* cubic CaMgNi4 [F-43m, #216]: GGA-PBE formation energy per atom -0.2 eV/atom
* tetragonal Rb2Na3InS4 [P42/mcm, #132]: GGA-PBE net spin moment 0.0 Bohr magnetons per atom
* monoclinic Tl2SnS3 [P21/m, #11]: r2SCAN+rVV10 formation energy per atom -0.5 eV/atom
* triclinic BiZn2VO6 [P-1, #2]: r²SCAN formation energy per atom -1.9 eV/atom
* trigonal Na2PO3 [P-31m, #162]: r2SCAN+rVV10 formation energy per atom -2.3 eV/atom
* orthorhombic CaCoPt2Si2 [Cmmm, #65]: r²SCAN formation energy per atom -0.8 eV/atom
* chalcopyrite MgSiP2 [I-42d]: r2SCAN+rVV10 volumetric mass density 2.30 g/cm³, signed distance to the hull of all other phases (positive above) -77 meV per atom, atomization energy per atom 3.96 eV/atom [experimental value: density = 2.296 g/cm³ (chalcopyrite, X-ray)]
* tetragonal BaTcCoAs2 [I-4m2, #119]: GGA-PBEsol net spin moment 0.0 Bohr magnetons per atom